Calculated properties

At the HSE06 level, the point defect Cd$_\text{Sc}$ in AgBa$_{2}$O$_{4}$Sc in P4/mmm, No. 123 (1 in 4) shows a calculated maximum bandgap in the neighbourhood of the Fermi energy of 2.535 eV and a calculated E$_{LUMO}$ − E$_{HOMO}$ of 0.000 eV. According to DD-r²SCANH, Lu$_{2}$Te$_{3}$ in R$\bar{3}$, No. 148 has a calculated maximum bandgap in the neighbourhood of the Fermi energy of 1.860 eV and a calculated E$_{LUMO}$ − E$_{HOMO}$ of 1.860 eV. At the r²SCAN+D3(BJ)-ATM level, the point defect Cl$_\text{O}$ (site 6 of 6) in BaO$_{8}$V$_{3}$ in P2$_{1}$/m, No. 11 (6.25% Cl) (remark: doubtful) shows a calculated maximum bandgap in the neighbourhood of the Fermi energy of 1.338 eV. According to DSH, the point defect S$_\text{O}$ in AlB$_{2}$LaO$_{6}$ in R$\bar{3}$, No. 148 (16.7% S) has a calculated maximum bandgap in the neighbourhood of the Fermi energy of 6.794 eV and a calculated E$_{LUMO}$ − E$_{HOMO}$ of 6.794 eV. At the vdW-DF3-opt2 level, S substituting for Se in Zn3Se2Te in I-4m2 (1 in 10) shows a calculated maximum bandgap in the neighbourhood of the Fermi energy of 0.881 eV and a calculated E$_{LUMO}$ − E$_{HOMO}$ of 0.881 eV. At the HISS level, Mg2SiO4 in Cmc21 shows a calculated maximum bandgap in the neighbourhood of the Fermi energy of 8.054 eV and a calculated E$_{LUMO}$ − E$_{HOMO}$ of 8.054 eV. In experiments on Mg2SiO4 (forsterite, Pnma), the band gap is 8.4 eV (single crystal). According to B1WC, Rb4Au2SbBi in Amm2 has a calculated maximum bandgap in the neighbourhood of the Fermi energy of 1.849 eV and a calculated E$_{LUMO}$ − E$_{HOMO}$ of 1.849 eV. According to HSE06, the point defect In$_\text{Ga}$ (site 1 of 2) in Al$_{4}$Ga$_{3}$N$_{7}$ in R$\bar{3}$m, No. 166 (16.7% In) has a calculated maximum bandgap in the neighbourhood of the Fermi energy of 3.871 eV and a calculated E$_{LUMO}$ − E$_{HOMO}$ of 3.871 eV.